Within scalar-relativistic MP2, an isolated pair of neutral Ag and Pb atoms (lowest electronic state found, head-on collision, by centre-of-mass energy) (remark: not checked against measurements) is found to have a closest-approach distance at 300 eV of 1.021 Å. Li$_\text{Zn}$-N$_\text{O}$ in InGaZnO$_4$ (indium gallium zinc oxide) (P2/m) (Ga and Zn ordered in rows, charge +1, spin 1/2, on the O site with 2 Ga and 2 Zn at a mean 2.03 Å, about C1 symmetry, nucleus: N with 1 O at 1.35 Å and 2 Ga at 1.90 to 2.10 Å, part of the defect and with the most spin) was studied in PBEsol on HSE06 geometries (remark: this charge is never the stable one), where its a$_{iso}$(¹⁴N) equals 13.7 MHz, its ¹⁴N anisotropic hyperfine constant b (A∥ = a + 2b) equals 23.6 MHz, its ¹⁴N NQCC equals -4.15 MHz and its spin-up minus spin-down electron count in the atom's Voronoi cell equals 0.456 electrons. The reaction Hthd → C11H19O2* + H* (in which further bonds part too; Hthd = 2,2,6,6-tetramethyl-3,5-heptanedione (enol)) on W(110) (clean surface) (10 Pa gas pressure, 1.48 nm² cell) was studied in transition-state theory on r2SCAN+rVV10 (remark: this method missed its lab check on sticking probabilities; other bonds change too), where its common logarithm of the net per-site reaction rate in s⁻¹ at 150 °C, competition from other reactions ignored equals 4.3, its common logarithm of the net per-site reaction rate in s⁻¹ at 250 °C, competition from other reactions ignored equals 4.2, its common logarithm of the net per-site reaction rate in s⁻¹ at 350 °C, competition from other reactions ignored equals 4.2 and its common logarithm of the net per-site reaction rate in s⁻¹ at 450 °C, competition from other reactions ignored equals 4.2. Within HSE06 ΔSCF, a Si atom (bonded to 4 O at 1.58 to 1.61 Å; 5.9 Å into the amorphous SiO2 from the interface) (the higher in binding energy of 2 such) in a stack of o-HfO$_2$(100)/a-SiO$_2$ heterostructure (remark: atoms' shifts narrowly missed their lab check; one small model of the interface; the frozen core made Si's shifts 12% too large in test molecules) is found to have a Si 2p binding energy shift relative to the average inside the amorphous SiO$_2$ of -0.01 eV.